Computed values

At the GGA-PBEsol level, polar orthorhombic (Pca21) ZrO2 with V on 12.5% of the cation sites and compensating vacancies on 3.12% of the cation sites (stress-free, one quasi-random Zr27V4O64 cell, single domain, axis 1 the long one and 3 along the polarization as counted from fluorite) (remark: not checked against measurements) shows a C11 of 254 GPa, a C22 of 311 GPa, a C33 of 314 GPa, a C23 of 117 GPa, a C13 of 83 GPa and a C12 of 110 GPa.

According to transition-state theory on RPBE//r2SCAN+rVV10, the reaction GeCl2(g) + H* → GeHCl2* (insertion in a surface bond) at a surface Si atom on 2×1-reconstructed silicon (001) surface passivated with hydrogen (simulation cell of area 2.36 nm²) (remark: not checked against measurements) has a lg(r/s⁻¹) per vacant site for reaction from the gas phase at 400 °C and 1 Torr of -9.5, a lg(r/s⁻¹) per vacant site for reaction from the gas phase at 600 °C and 1 Torr of -6.9, a lg(r/s⁻¹) per vacant site for reaction from the gas phase at 800 °C and 1 Torr of -5.3 and a lg(r/s⁻¹) per vacant site for reaction from the gas phase at 1000 °C and 1 Torr of -4.2.

At the r²SCAN level, an O atom (neighbours Zn at 1.92 Å (which has 4 O), Zn at 1.95 Å (4 O), Zn at 1.96 Å (4 O), Zn at 2.10 Å (3 O); 2.55 Å from the defect) at interstitial H (charge -1; as H on metal; nearest metals Zn at 1.7 Å, Zn at 2.0 Å, Zn at 2.2 Å, Zn at 3.0 Å and Ga at 3.2 Å) in a-GaZnO (Ga:Zn = 1:5) (remark: such values missed their lab check; a learned potential made the glass; usually not the lowest form at this charge) shows an electric quadrupole coupling constant C_Q of the O-17 nucleus of -2.36 MHz and a ηQ of 0.85.

At the HSE06 on r2SCAN geometries level, a Zn atom (bonded to 4 O; to 5 O without the defect; 2.74 Å from the defect) at an O vacancy (charge 0; the missing O was bonded to 1 In, 1 Ga and 2 Zn; nearest metals Ga at 1.4 Å, Zn at 1.4 Å, In at 2.5 Å, Zn at 2.7 Å and Zn at 3.4 Å) in amorphous multicomponent oxide with In, Ga and Zn cations in a mole ratio of 1:3:2 (remark: such values missed their lab check; a learned potential made the glass) shows a nuclear quadrupole coupling constant C_Q of ⁶⁷Zn of 27.7 MHz.

At the GGA-PBEsol level, the silicon–vacancy pair moving on the copper sublattice in cubic Cu (Fm-3m, #225) (path: the lowest for long-range travel) shows an activation energy for migration of 0.72 eV.

At the optB88-vdW//rev-vdW-DF2 level, the reaction TiCpCl3* → TiCpCl2* + Cl* on Al-terminated Al3Ti(110) (remark: this method puts whole depositions too far uphill) shows a reaction energy with each species adsorbed separately of -0.75 eV.

At the rev-vdW-DF2//r2SCAN+rVV10 level, MoCl5 adsorbed on a full inhibitor layer of acetylacetone (enol) (bound by Hacac + OH* → C5H7O2* + H2O; 2.8 per nm²), less one molecule per cell, on Cu2O(100) with a bridging OH density of 5.6 nm⁻², as a model of the native oxide on Cu (supercell area of 1.43 nm²) (remark: not checked against measurements) shows an adsorption energy for molecular (undissociated) adsorption, negative if favourable of -1.82 eV.

According to HSE, a Si atom (bonded to 4 O at 1.60 to 1.62 Å; 1.7 Å into the amorphous SiO2 from the Si/SiO2 interface at the channel's upper face) in a stack of Al-doped HfO2/SiO2 on Si(001) (remark: one small model of the interface) has an IAO atomic charge of silicon in the electronic ground state of 1.84 e.